When interstitial F in amorphous In-Ga-Zn oxide (In:Ga:Zn = 3:2:1) (mean over sites) is calculated with DFT-HSE06 (remark: a learned potential made the glass; not checked against measurements; a lower hop is often missed; one hop doesn't show how mobile it is), the minimum migration barrier for a single F hop in the -1 charge state is 0.98 eV.
When fluorine interstitial (F_i) in amorphous InGaZnO4 (mean over 3 sites with 1 In + 2 Zn around the defect's anion) is calculated with DFT-HSE06 (remark: a learned potential made the glass; not checked against measurements; a lower hop is often missed; one hop doesn't show how mobile it is), the minimum migration barrier for a single F hop in the -1 charge state is 1.07 eV.